First-principles data

[ωB97M-V//ωB97X-D3(BJ)] gas-phase dissociative ionization e⁻ + GeMe3(SiMe3) → GeMe3 + SiMe3⁺ + 2 e⁻ (remark: not checked against measurements): thermochemical threshold E_th(0 K) = 9.33 eV
[CCSD(T) with measured sublimation enthalpies and rev-vdW-DF2's formation energy of the solid] reaction 3 Ir(C2H4)2Cp(g) + 5/3 Si3H8(g) → Ir3Si5(s) + 3 CpH(g) + 6 C2H4(g) + 31/6 H2(g): enthalpy change of the reaction at 298 K = -5.85 eV
[LC-ωPBE-D3(BJ)/SMD//B3LYP-D4 with no outer waters] complex formation in water (C3H4O4 + [MoO4]²⁻ → [MoO3(C3H2O4)(H2O)]²⁻), ligand, in any protonation state: malonate (remark: not checked against measurements, and ωB97M-V/SMD's mean absolute error on binding constants is 8.1 log units): log10 equilibrium constant (25 °C) = 4.7
[unimolecular rate theory on ωB97M(2)//PBE0-D3(BJ)] gaseous SiF3I, 10 Pa diluted in 100 Pa N2 (remark: the same calculation in ωB97M-V missed its lab check on main-group rates): log k upper limit (base 10, k in s⁻¹) for total one-step unimolecular decomposition at 100 °C = -30.1, log k upper limit (base 10, k in s⁻¹) for total one-step unimolecular decomposition at 200 °C = -20.7, log k upper limit (base 10, k in s⁻¹) for total one-step unimolecular decomposition at 300 °C = -14.7, log k upper limit (base 10, k in s⁻¹) for total one-step unimolecular decomposition at 400 °C = -10.6
[r2SCAN+rVV10] tetragonal PbTiO3(001) film (space group P4mm) between two short-circuited SrO-terminated SrMoO3(001) electrodes, single-domain TiO2-terminated slab, 17 cation layers thick, cubic perovskite SrMoO3 constrained to the slab's in-plane lattice, abrupt contacts (remark: not checked against measurements): mid-film strain along the film normal, referenced to bulk with identical in-plane lattice constants = -2.7 %, mean bulk cation–anion polar displacement along the out-of-plane direction = 0.41 Å
[r2SCAN+rVV10] one Zr atom on free-standing pristine monolayer h-BN, where it lands: Bader charge on the Zr atom = 0.41 e, Hirshfeld spin population of Zr, N↑ − N↓ = 3.11 Bohr magnetons, total magnetic moment = 4 Bohr magnetons, shortest zirconium–nitrogen distance = 2.58 Å, shortest zirconium–boron distance = 2.60 Å
[r²SCAN] extra O atom at an interstitial site in a stack of monoclinic HfO2(010) between W(110) electrodes, in HfO2 (monoclinic), d = 10.2 Å from the outer electrode plane at interface 2, 9.4x10^13 cm^-2 (remark: one site in one model): charge state adopted at the electrode's Fermi energy = -2 e, ΔN_Bader of the electrode due to the defect (positive for electrons gained) = -0.52, charge state of the O atom by Bader charge partitioning = -1.31 e, shortest bond length of the O atom, to Hf = 2.04 Å
[r2SCAN+rVV10] Al(NMe2)3 adsorbed on hydroxylated α-Al2O3(0001), with 15.3 bridging OH per nm², not dissociated, surface concentration 0.73E14 cm-2: length of the shortest adsorbate-to-surface Al-O bond = 1.89 Å, shortest H···N hydrogen-bond distance (surface O-H donor) = 1.63 Å, largest Δd(Al-N) on adsorption = 0.097 Å, largest Δd(C-N) on adsorption = 0.014 Å
[r2SCAN-D4//ωB97X-D3(BJ)] gas-phase EI fragmentation NiHF + e⁻ → [NiH]⁺ + F + 2e⁻ (remark: not checked against measurements): thermochemical threshold E_th(0 K) = 13.09 eV
[r2SCAN+rVV10//rev-vdW-DF2] bond scission of adsorbed SiF3N(CH3)2 that gives N(CH3)2* and SiF3* on Si-terminated WSi2(112) with the tetragonal crystal structure (remark: not checked against measurements): reaction energy at infinite separation of the adsorbed species = -0.61 eV
[HISS + one-dimensional multiphonon theory with HSE06 coupling] CuAu-I ordered InGaAs₂, technetium-on-gallium substitution, spin magnetic moments of 1 and 0 μB in charge states +1 and 0, respectively (remark: other routes probably dominate; such values missed their lab check badly, and real capture can be far faster): hole capture cross-section σ_p at 300 K via direct multiphonon emission, defect charge q = 0 before capture = 3.5e-19 cm²
[LAK on r2SCAN geometries] amorphous multicomponent oxide with In, Ga and Zn cations in a mole ratio of 3:1:2, Zn atom (bonded to 4 O; 3.98 Å from the defect) at an O vacancy (charge 0; the missing O was bonded to 2 In and 1 Ga; nearest metals In at 1.7 Å, In at 1.9 Å, Ga at 2.3 Å, In at 3.3 Å and In at 3.7 Å) (remark: such values missed their lab check; a learned potential made the glass; it may ionize in a larger cell): C_Q(⁶⁷Zn) = -22.4 MHz